r2SCAN+rVV10 predicts that the reaction O-Mg(EtCp)* + O3 → O-Mg(EtCpO3)* (oxidant's insertion; following O-H* + Mg(EtCp)2 → O-Mg(EtCp)* + EtCpH; the grafted Mg is bonded to one O and one OH of the surface) on silanol-terminated SiO2(101) in the α-cristobalite structure, αOH = 4.9 OH/nm² (single silanols only) (1.63 nm² supercell) (remark: not checked against measurements; one determinant describes ozone poorly) has an activation barrier (from the adsorbed state) of 0.38 eV, a transition-state energy (relative to the separated reactants) of -0.19 eV and a reverse barrier of 1.03 eV.

harmonic transition-state theory on rev-vdW-DF2 predicts that the reaction Ru(cymene)(chd)* → Ru(chd)* + cymene* on Ru(0001) precovered with 5.0 H per nm² (1.59 nm² cell, chd: 1,3-cyclohexadiene, cymene: p-cymene) (remark: this method missed its lab check on clean surfaces' barriers; the search may have missed a lower arrangement of the layer; DFT didn't follow the whole path; may be too fast, as any rise to the separated fragments isn't counted) has a log10 of the forward rate constant in s⁻¹ (200 °C) of 2.3, a log10 of the forward rate constant in s⁻¹ (300 °C) of 4.1 and a log10 of the forward rate constant in s⁻¹ (400 °C) of 5.5.

RPBE//r2SCAN+rVV10 predicts that the reaction B2H6 → H* + B2H5* (dissociative adsorption) on bare W(110) (1.13 nm² cell) (remark: r2SCAN+rVV10 missed its lab check on barriers; a higher saddle may lie on the way; a lower path may exist; other bonds change too; the saddle covers only a later part of the step; the saddle covers only part of the step) has a reverse barrier of 0.68 eV.

RPBE//rev-vdW-DF2 predicts that bond scission in adsorbed SiHI3 yielding SiI3* + H* on the Ni/Si termination of NiSi(010) (Miller indices for b < a < c) (remark: no saddle was found on the path; a reactant or product has no intact minimum) has an energy of the proposed path's top relative to the gas-phase reactant of -0.60 eV.

RPBE at r2SCAN's lattice gives a Si-for-Zr substitution adjacent to a Nb-for-Zr substitution (Si_Zr–Nb_Zr) in m-ZrO2 (charge 0, C1 symmetry, local vibrational mode: the highest of 2, mainly a stretch of O-Si) (remark: its lab check passed, but had no case like this) a harmonic wavenumber of 920 cm-1.

r2SCAN + harmonic transition-state theory gives a host oxygen atom close to the amorphous SiO2/β-Ga2O3(-201) interface (1.0 Å into the β-Ga2O3 from interface 1, total charge +1, reaction: O-H → H on another O, sought towards the channel's middle) (remark: one path at one site in one model; only H's modes are counted, with one too many at the saddle; no tunnelling; not checked against measurements) a kinetic isotope effect on the forward rate, hydrogen over deuterium (at 125 °C) of 1.1, a kinetic isotope effect on the forward rate, hydrogen over deuterium (at 400 °C) of 1.1, a kinetic isotope effect on the reverse rate, hydrogen over deuterium (at 125 °C) of 1.2 and a kinetic isotope effect on the reverse rate, hydrogen over deuterium (at 400 °C) of 1.2.

optB86b-vdW predicts that the AbC BcA stacking configuration of the parallel MgBr2-on-SnSe2 bilayer (stacking written from the bottom layer up, anion sites capitalized, lattice mismatch fully accommodated by strain) (remark: not checked against measurements) has a valence band maximum relative to the vacuum above of -5.989 eV and a conduction band minimum relative to the vacuum above of -5.294 eV.

CCSD(T)//ωB97X-D3(BJ) predicts that the gas-phase protolysis Ga(CH3)3 + CH3CH2OH → Ga(CH3CH2O)(CH3)2 + CH4 has a reaction enthalpy at 298 K of -91.7 kJ/mol.

r2SCAN+rVV10 gives the reaction Si-O + H2 → Si-H + H-O of one molecule with one Si-O bond in amorphous MgSiO3 network (one 1.65 Å Si–O bond chosen for a low transition state, attacked Si bonded to 4 O, leaving O bonded to 1 Si and 2 Mg at 93° and 113° to the bond, in the product) (remark: a learned potential made the glass; other bonds change too) a distance from the attacked Si to the leaving O of 2.93 Å, a distance from the attacked Si to the molecule's attacking H of 1.51 Å, a distance from the molecule's attacking H to the transferred H of 2.14 Å and a distance from the leaving O to the transferred H of 0.96 Å.

rev-vdW-DF2 predicts that O3(ads) on Rh(211) with an initial acetylacetonate coverage of 1.7 per nm² (1.78 nm² cell, acac: acetylacetonate) (remark: an adsorbed state may be short-lived; only a state on top of the layer, and a chemisorbed one may have been missed; it may split as it lands) has a longest O-O bond length within the adsorbate of 1.31 Å.

ωB97M-V//ωB97X-D3(BJ) predicts that gaseous Zr(OMe)4(NHMe2) (name: (dimethylamine)tetramethoxozirconium) has a O 2p share of the orbital emptied by vertical ionization of 79 %, a H 1s share of the orbital emptied by vertical ionization of 14 %, a C 2p share of the orbital emptied by vertical ionization of 5 % and a root-mean-square radius of the orbital emptied by vertical ionization of 2.3 Å.

LAK on r2SCAN geometries gives an O atom (bonded to 1 In and 3 Zn; 3.53 Å from the defect) at an O vacancy (charge 0; the missing O was bonded to 1 In and 3 Zn; nearest metals Zn at 1.5 Å, Zn at 1.5 Å, In at 2.1 Å, Zn at 2.5 Å and Zn at 3.0 Å) in indium zinc oxide (amorphous, 1 In per 3 Zn) (remark: such values missed their lab check; a learned potential made the glass; it may ionize in a larger cell) a quadrupole coupling C_Q of ¹⁷O of 3.63 MHz.

rev-vdW-DF2 predicts that Ir in place of one Si atom 0.5 Å below the Si-terminated tetragonal WSi2(112) surface (remark: this method missed its lab check on pure metals) has a substitution energy (Ir taken from solid Ir, Si returned to solid Si) of 0.15 eV and a segregation energy (from the like site 4.4 Å deep, negative if this site is favored) of -2.14 eV.

r²SCAN gives a Zn atom (bonded to 4 O; 3.28 Å from the defect) at an O vacancy (charge +2; the missing O was bonded to 1 In and 3 Zn; nearest metals In at 1.9 Å, Zn at 2.2 Å, Zn at 2.6 Å, Zn at 3.0 Å and Zn at 3.3 Å) in amorphous In-Zn oxide (In:Zn = 1:1) (remark: not checked against measurements; a learned potential made the glass; includes a lasting rearrangement of the glass; without the cell's charged background, about 0.2 eV higher per unit of positive charge; with the core hole its sign may differ) an initial-state Zn 1s binding-energy shift (relative to its element's mean in the defect-free film) of 0.07 eV and an initial-state Zn 1s binding-energy shift (relative to the same atom without the defect) of 0.07 eV.

PBEsol gives the band of the bend of SH bonded to Ge (the higher in wavenumber of 2 such; one mode per cell) at the reacting site before the step S-H* + HfCl4 → S-HfCl3* + HCl on SH/H-terminated Ge(100)-(2×1) (one of each per dimer, all SH on the same side of the dimer row) (1.3 nm² surface cell) (remark: not checked against measurements) an infrared intensity (per cell, field normal to the surface) of 0.1 km/mol.

LAK on r2SCAN+rVV10 geometries gives W-site-doped 2H-WSe2 (P63/mmc) with an atomic ratio V/(W + V) of 4.17% (6.7×10²⁰ cm⁻³) (layered bulk crystal, periodic neutral dopants, pristine r2SCAN+rVV10 cell, no SOC) (remark: not checked against measurements) an energy of the conduction valley at 0.25 of the way from K to H relative to the band edge (undoped host) of 0.262 eV, a change on doping in the energy of the conduction valley at 0.25 of the way from K to H relative to the band edge of -0.030 eV, a depth of the valence valley at K below the valence band edge (undoped host) of 0.222 eV and a change on doping in the depth of the valence valley at K below the valence band edge of -0.036 eV.

r²SCAN predicts that interstitial tungsten atom at a 90° Shockley partial dislocation in Si (Fd-3m, no. 227) (Burgers vector 1/6⟨112⟩, line along ⟨110⟩, glide plane (111), core structure: glide set, with the single-period reconstruction, one defect per 15.4 Å of line) (remark: not checked against measurements) has a transition level above the bulk valence band (+1/0, in the bulk) of 0.12 eV.

DD-r2SCAN gives N on O's site next to Zn on Ga's site in InGaZnO4 (P2/m) (with its cations ordered, on the O site with 2 Ga + 2 Zn neighbours at a mean 1.99 Å, net spin 2 μB at charge +2 and 1 μB at charge +1, in a metastable form at charge +2) (remark: one charge is never the lowest (negative U)) a transition level above valence band (+2/+1) of 1.74 eV and a transition level below conduction band (+2/+1) of 2.34 eV.

HSE06 on r2SCAN+rVV10 geometries predicts that 2L WSi2N4 (parallel, AbBcBbA BcCaCcB) (1 GPa out-of-plane compression, bottom-to-top site notation, anions capitalized) (remark: not checked against measurements) has a mean electrostatic potential at the upper layer's atoms minus the lower's of 155.3 mV.

r²SCAN predicts that Ni at the Σ5 (001) twist GB in bcc Mo (substituted for Mo where the boundary is most open, one solute atom per 0.99 nm² of grain boundary) (remark: this method missed its lab check) has a segregation energy from a substitutional site in bulk Mo (negative if bound) of -0.60 eV.

PBEsol gives the band of the O-H stretch of hydrogen-bonded OH bonded to two Hf (2 modes per cell) at the reacting site before the step O-H* + ZrCl4 → O-ZrCl3* + HCl on hydroxylated monoclinic HfO2(-111), with 2.3 terminal OH and 2.3 bridging OH per nm² (1.3 nm² cell) (remark: such values missed their lab check in r2SCAN+rVV10) a harmonic wavenumber (intensity-weighted mean) of 2686 cm-1.

harmonic transition-state theory on optB88-vdW//rev-vdW-DF2 predicts that the splitting of surface-bound CoH(PF3)4 into adsorbed Co(PF3)4 and one hydrogen adatom on the silicon-terminated (111) face of CoSi2 precovered with 4.7 iodine atoms per square nanometer (supercell area of 1.49 nm²) (remark: the same calculation in rev-vdW-DF2 missed its lab check on clean surfaces' barriers; may be too fast, as any rise to the separated fragments isn't counted) has a log10 of the forward rate constant in s⁻¹ (200 °C) of 6.2, a log10 of the forward rate constant in s⁻¹ (300 °C) of 7.3, a log10 of the forward rate constant in s⁻¹ (400 °C) of 8.1 and a log10 of the reaction probability per collision from the gas (300 °C, if the layer doesn't block it) of -4.8.

HSE06 on r2SCAN+rVV10 geometries predicts that GaN (wurtzite), Lu content 33.3% of cation sites ((0001) film under 0% biaxial strain, one quasirandom Ga32Lu16N48 supercell, lowest of the unconstrained polarization-reversal paths found, 48 f.u. reversed) (remark: not checked against measurements) has a switching barrier of 63.4 meV per formula unit.

r²SCAN predicts that a Ga atom (with a share of the trapped electrons; neighbours O at 1.88, 1.91 and 1.94 Å; nearest metal Ga at 2.50 Å; 1.63 Å from the defect) at an O vacancy (charge 0; the missing O was bonded to 3 Ga; nearest metals Ga at 1.5 Å, Ga at 1.6 Å, Ga at 2.1 Å, Ga at 3.2 Å and Ga at 3.4 Å) in amorphous form of Ga2O3 (remark: not checked against measurements; a learned potential made the glass; with the core hole its sign may differ) has an initial-state Ga 1s binding-energy shift (relative to its element's mean in the defect-free film) of 0.03 eV and an initial-state Ga 1s binding-energy shift (relative to the same atom without the defect) of 0.18 eV.